the reaction CH2C(O)CHC(C)O* → CH2C(O)CHCO* + C* on Rh(100) by optB88-vdW//rev-vdW-DF2 (remark: the same calculation in rev-vdW-DF2 missed its lab check) => activation barrier from the adsorbed reactant 0.95 eV
Ru(acac)2(CO)2* -> Ru(CH3C(O)CHC(CH2)O)(acac)(CO)2* + H* on Ru(0001), B precoverage 23.9 per nm², 1.59 nm² cell, acac: acetylacetonate by RPBE//rev-vdW-DF2 (remark: the surface itself rearranges; the search may have missed a lower arrangement of the layer; the reactant is unbound in this method, so this means little) => activation barrier from the adsorbed reactant 1.52 eV
dissociation of adsorbed Mo(CH2CHCH2)4 into adsorbed Mo(CH2CHCH2)3(CH2CHCH) and H on CH2CHCH2-precovered Mo(110) (2.9 CH2CHCH2 per nm²), 1.75 nm² cell by rev-vdW-DF2 (remark: this method missed its lab check on clean surfaces' barriers; the layer rearranges into a higher form than its reference, and a lower one may exist; the search may have missed a lower arrangement of the layer; a lower path may have been missed) => activation barrier from the adsorbed reactant 0.67 eV
reaction Ir(MeCp)(chd)* → Ir(chd)* + (MeCp)* on Ir(211) precovered with 7.7 O per nm², 1.82 nm² cell, chd: 1,3-cyclohexadiene by r2SCAN+rVV10//rev-vdW-DF2 (remark: the same calculation in rev-vdW-DF2 missed its lab check on clean surfaces' barriers; an adsorbate's ring lies on the surface, and has nearly left its metal; an adsorbed state may be short-lived; the top lies below the separated reactants or products) => activation barrier from the adsorbed reactant -0.01 eV